When TaMoIrRh (Pmmm, #47) is calculated with rev-vdW-DF2, the density of states within about 0.2 eV of the Fermi energy is 0.794 states/eV per atom, the VRH shear modulus G is 132.4 GPa, the Young's modulus (Voigt–Reuss–Hill average) is 344.3 GPa, the Hill-averaged Poisson ratio is 0.300, the longitudinal wave velocity of the polycrystalline aggregate is 5.445 km s⁻¹ and the transverse acoustic velocity v_T in polycrystalline form is 2.911 km s⁻¹.
When Ta2NbSiC4 (P3m1) is calculated with PET-OMat-S (machine-learned potential), the elastic tensor component C44 is 42.66 GPa, the Hill-averaged Poisson ratio is 0.357, the longitudinal wave velocity of the polycrystalline aggregate is 5.772 km s⁻¹, the transverse acoustic velocity v_T in polycrystalline form is 2.720 km s⁻¹ and the Debye temperature (elastic) is 383.8 K.
We ran r2SCAN+rVV10+SOC on Cs2LuScSe4 (R-3m, #166) (remark: doubtful: it includes the strain energy of another functional's geometry) and found that its ΔH_f is -1.92 eV/atom.
When Cd2HgMg2S4Se (C2, #5) (C2 ordering, 50% unlike pairs) is calculated with DFT-r2SCAN, the density is 5.609 g/cm^3, the average nearest-neighbor distance ⟨d_NN⟩ is 2.652 Å, the unit-cell parameter a is 6.688 Å, the b-axis lattice constant is 19.23 Å, the unit-cell parameter c is 6.686 Å and the β angle of the conventional unit cell is 110.2 degrees.
We ran DFT-r2SCAN on PdZn4 (Immm, #71) (at the lattice parameters of PdCu4) and found that its density of states within about 0.2 eV of the Fermi energy is 0.257 states/eV per atom, its VRH shear modulus G is 54.62 GPa, its Young's modulus (Voigt–Reuss–Hill average) is 151.6 GPa, its Hill-averaged Poisson ratio is 0.388, its longitudinal wave velocity of the polycrystalline aggregate is 5.453 km s⁻¹ and its transverse acoustic velocity v_T in polycrystalline form is 2.336 km s⁻¹.
When C23H11F5O2S2 (P-1, #2) is calculated with rVV10, the lowest zone-centre optic mode frequency (negative when imaginary) is 33.18 1/cm.
When Ga2SiO5 (Pnma, #62) (at a pressure of 9 GPa) is calculated with DFT-r2SCAN, the longest Si–X distance (X = first-shell neighbor) is 1.628 Å and the relative change in volume ΔV/V_0 is -5.162 %.
We ran EV93 on ZnAl4As4S (R3m, #160) (remark: doubtful) and found that its CBM effective mass is 0.38 m_e.
When Ag2SbGaSe4 (Aem2, #39) is calculated with SevenNet-l3i5 (machine-learned potential), the ΔH_f is -0.25 eV/atom.
We ran SevenNet-l3i5 (machine-learned potential) on Ta8V (I4/mmm) and found that its elastic tensor component C44 is 15.44 GPa, its Hill-averaged Poisson ratio is 0.445, its longitudinal wave velocity of the polycrystalline aggregate is 3.773 km s⁻¹, its transverse acoustic velocity v_T in polycrystalline form is 1.185 km s⁻¹ and its Debye temperature (elastic) is 153.6 K.
We ran DFT-PBEsol on NiRhF6 (R-3, #148) (remark: doubtful) and found that its spin polarization P close to the Fermi level is -66.61 %.
We ran DFT-r2SCAN on NiVO4 (Imma, #74) (biaxially strained by +1.2% in the (001) plane) and found that its maximum local spin moment is 0.903 Bohr magnetons, its strain energy E_s is 4.529 meV per atom and its average in-plane stress (tensile positive) is 6.425 GPa.